Compound; Space group; Method; Result; observed
Tm2O3; R-3c; r²SCAN; "density 9.37 g/cm³; energy above competing phases 49 meV/atom"; Tm2O3 (cubic, Ia-3): density = 8.77 g/cm³
rhombohedral Be7 Cu6; R-3m; r²SCAN; "density 6.06 g/cm³; cohesive energy 3.96 eV/atom; states at Fermi level 0.18 per eV per atom"; -
hexagonal Se2 Ti1; P63/mmc; r2SCAN+D4; "density 5.00 g/cm³; energy above competing phases 135 meV/atom; states at Fermi level 0.08 per eV per atom"; Se2 Ti1 (hexagonal, P-3m1): density = 5.26 g/cm³
tetragonal Hf1 Y1; P4/nmm; r2SCAN+D4; "density 8.22 g/cm³; energy above competing phases 154 meV/atom; states at Fermi level 1.43 per eV per atom"; -
monoclinic N3 Ti2 Zn1; C2/m; r²SCAN; "density 5.82 g/cm³; energy above competing phases 98 meV/atom; cohesive energy 5.47 eV/atom; states at Fermi level 0.34 per eV per atom"; -
hexagonal Al1 B8 Mg2 Sc1; P6/mmm; r²SCAN; "density 3.06 g/cm³; energy above competing phases 17 meV/atom; cohesive energy 5.40 eV/atom; states at Fermi level 0.12 per eV per atom"; -
tetragonal Be3 Te4 Zn1; I-42m; r²SCAN; "density 5.21 g/cm³; energy above competing phases 10 meV/atom; cohesive energy 3.22 eV/atom"; -
trigonal Ag1 B1 Mg1; P-3m1; r²SCAN; "density 5.70 g/cm³; energy above competing phases 73 meV/atom; cohesive energy 3.70 eV/atom; states at Fermi level 0.22 per eV per atom"; -
tetragonal Ba1 Eu1 F4; I41/amd; r²SCAN; "density 5.62 g/cm³; energy above competing phases 12 meV/atom; cohesive energy 5.41 eV/atom"; -
TaVPt4; Pmmm; r²SCAN; "density 18.41 g/cm³; energy above competing phases 41 meV/atom; cohesive energy 6.56 eV/atom; states at Fermi level 0.48 per eV per atom"; -
hexagonal C1 F2 Y2; P63mc; r²SCAN; "density 5.12 g/cm³; energy above competing phases 18 meV/atom; cohesive energy 6.21 eV/atom"; -
WMoS4; Pmma; r2SCAN+rVV10; "density 6.24 g/cm³; energy above competing phases -2 meV/atom; cohesive energy 5.41 eV/atom"; -